crystal	symmetry	theory	Cr quadrupolar coupling constant CQ (absolute value) [MHz]	frequency of the uppermost Cr NQR line [MHz]	Vzz at the Ti nucleus [×10²¹ V/m²]	EFG asymmetry (Ti)	Ti quadrupolar coupling constant CQ (absolute value) [MHz]	frequency of the uppermost Ti NQR line [MHz]
Na2Cr2TiS6	C2/m, no. 12	r2SCAN meta-GGA	3.07	1.55	-0.57	0.16	3.43	0.732